Computed values

HSE06 on r²SCAN geometries run on amorphous InGaZnO4, Ga atom (bonded to 4 O and 1 H; to 4 O without the defect; 2.10 Å from the defect) at an O vacancy holding one H (charge -1; as H on metal; the missing O was bonded to 2 In and 1 Ga; nearest metals Ga at 2.1 Å, Ga at 2.3 Å, In at 2.6 Å, In at 2.8 Å and In at 3.5 Å) (remark: such values missed their lab check; a learned potential made the glass; it may ionize in a larger cell; metals trap two of the electrons, and in HSE06 such forms are almost never as stable as charge +1) finished: ⁷¹Ga quadrupole coupling C_Q (eQV_zz/h) = 36.1 MHz